gas-phase reaction NiHCl → Ni + HCl; r2SCAN-D4//PBE0-D3(BJ) (remark: not checked against measurements; the saddle lies below the separated products; the program warned about an electronic state); ΔH‡_298K for a single step 156.1 kJ mol⁻¹
the gas-phase ligand exchange GaF3 + SiH2Cl2 → GaHF2 + SiHCl2F; r2SCAN-D4//ωB97X-D3(BJ) (remark: not checked against measurements); enthalpy barrier at 298 K with respect to the free reactants on the singlet potential energy surface -6.3 kJ mol⁻¹
gas-phase reaction Ta(NtBu)H(NEtMe)2 → Ta(NtBu)(NEtMe) + HNEtMe; PBE0-D3(BJ) (remark: not checked against measurements; the saddle lies below the separated products); ΔH‡_298K for a single step 238.6 kJ mol⁻¹; STS − S_reactants at 298 K and 1 bar, single step -11 J/(mol K)
the gas-phase reaction GaMe2(NEtMe) → GaMe2(NHMe) + C2H4; ωB97M(2)//PBE0-D3(BJ) (remark: not checked against measurements); ΔH‡_298K for a single step 286.9 kJ mol⁻¹
the gas-phase reaction Li(NEtMe) → LiH + MeN=CHMe; ωB97M-V//PBE0-D3(BJ) (remark: not checked against measurements; the saddle lies below the separated products); ΔH‡_298K for a single step 80.4 kJ mol⁻¹; Gibbs free energy of activation at 298 K and 1 bar (one step) 79 kJ mol⁻¹; Gibbs free energy of activation at 500 K and 1 bar (one step) 78 kJ mol⁻¹; Gibbs free energy of activation at 700 K and 1 bar (one step) 76 kJ mol⁻¹
the gas-phase abstraction Ru(CH2CHCHCH2)(PhEt) + H → Ru(cyclo[C(CH2CH2)CHCHCHCHCH])(CH2CHCHCH2) + H2, PhEt: ethylbenzene; ωB97M-V//ωB97X-D3(BJ) (remark: this method missed its lab check on activation energies); enthalpy of the doublet transition state relative to the separated reactants at 298 K 38.3 kJ mol⁻¹
gas-phase reaction Al(CH3CH(CH3)O)(CH3)2 + Si(OCH3)(OSiH3)3 → Al(OSi(OSiH3)3)(CH3)2 + CH3CH(CH3)OCH3, second reactant: a molecular model of a methoxy group; surface modeled: silica; PW6B95-D3(BJ)//ωB97X-D3(BJ) (remark: not checked against measurements); enthalpy barrier at 298 K with respect to the free reactants on the singlet potential energy surface 104.6 kJ mol⁻¹
gas-phase reaction GaMe2(nPr) → GaHMe2 + propene; ωB97M-V//PBE0-D3(BJ) (remark: this method missed its lab check); ΔH‡_298K for a single step 137.9 kJ mol⁻¹; Gibbs free energy of activation at 298 K and 1 bar (one step) 145 kJ mol⁻¹; Gibbs free energy of activation at 500 K and 1 bar (one step) 147 kJ mol⁻¹; Gibbs free energy of activation at 700 K and 1 bar (one step) 149 kJ mol⁻¹